Simulation summary

When the tin-lithium pair (Sn$_{Hf}$–Li$_{i}$) in m-hafnium(IV) oxide (charge 0, spin 1/2, about C1 symmetry, nucleus: Li with 5 O at 1.84 to 2.22 Å, 1 Sn at 2.40 Å and 2 Hf at 2.66 to 2.82 Å, part of the defect, 2.4 Å from the atom with the most spin) is calculated with r2SCAN on HSE06 geometries (remark: this charge is never the stable one), the isotropic ⁷Li hyperfine coupling a is 4.89 MHz, the axial ⁷Li hyperfine coupling b (A∥ = a + 2b) is 1.84 MHz, the quadrupole coupling eQVzz/h of ⁷Li is 0.18 MHz and the net spin on the atom (in its Voronoi cell) is 0.024 electrons.
When the hafnium-lithium pair (HfIn–LiZn) in InGaZnO$_4$ (indium gallium zinc oxide) (P2/m, no. 10) (Ga and Zn ordered in rows, charge +1, spin 1/2, on the In site with 6 O at a mean 2.19 Å, about C1 symmetry, nucleus: Li with 5 O at 1.93 to 2.23 Å, part of the defect, 2.14 Å from the atom with the most spin) is calculated with DFT-HSE06, the isotropic ⁷Li hyperfine coupling a is -2.15 MHz, the axial ⁷Li hyperfine coupling b (A∥ = a + 2b) is 2.14 MHz, the quadrupole coupling eQVzz/h of ⁷Li is -0.12 MHz, the net spin on the atom (in its Voronoi cell) is -0.004 electrons and the net p spin on the atom (in its PAW sphere) is -0.001 electrons.
We ran DFT-HSE06 on the lithium-lithium pair (LiZn–LiZn) in wurtzite zinc monoxide (charge -1, spin 1/2, about C1 symmetry, nucleus: Li with 3 O at 1.88 to 1.90 Å, part of the defect, 2.49 Å from the atom with the most spin) and found that its isotropic ⁷Li hyperfine coupling a is -2.89 MHz, its axial ⁷Li hyperfine coupling b (A∥ = a + 2b) is 2.21 MHz, its quadrupole coupling eQVzz/h of ⁷Li is -0.39 MHz, its field-gradient asymmetry η is 0.12 and its net spin on the atom (in its Voronoi cell) is 0.008 electrons.
When Ga on Al's site next to Li on Al's site in wurtzite AlN (P63mc) (charge +1, spin 3/2, about Cs symmetry, nucleus: Li with 4 N at 2.01 to 2.10 Å, part of the defect, 2.09 Å from the atom with the most spin) is calculated with r2SCAN on HSE06 geometries, the isotropic ⁷Li hyperfine coupling a is -8.04 MHz, the axial ⁷Li hyperfine coupling b (A∥ = a + 2b) is -0.91 MHz, the quadrupole coupling eQVzz/h of ⁷Li is 0.09 MHz and the net spin on the atom (in its Voronoi cell) is 0.115 electrons.
We ran r2SCAN on HSE06 geometries on Li on Ga's site next to S on N's site in wurtzite GaN (P63mc) (charge 0, spin 1/2, about Cs symmetry, nucleus: Li with 3 N at 1.91 to 2.23 Å and 1 S at 2.25 Å, part of the defect, 2.23 Å from the atom with the most spin) and found that its isotropic ⁷Li hyperfine coupling a is -3.93 MHz, its axial ⁷Li hyperfine coupling b (A∥ = a + 2b) is 3.02 MHz, its quadrupole coupling eQVzz/h of ⁷Li is 0.41 MHz and its net spin on the atom (in its Voronoi cell) is 0.023 electrons.